First-principles data

When trigonal BaTaNbF6 (space group P312, trigonal) is calculated with GGA-PBEsol, the bulk modulus is 96 GPa.
When monoclinic BaAuSi2P3 (space group P21/m, monoclinic) is calculated with AM05, the hole mass (harmonic mean over directions) is 0.445 m_e.
When trigonal ZrMoSe3Te (space group P3m1, trigonal) is calculated with r²SCAN+rVV10, the density of states within about 0.2 eV of the Fermi level is 0.339 states/eV per atom.
We ran GGA-PBEsol on tetragonal Mg2ZnO3 (space group P4/nmm, tetragonal) (uniaxial strain ε = +3% along [100]) and found that its energy relative to the unstrained cell is 6.517 meV/atom and its uniaxial stress, positive in tension is 7.372 GPa.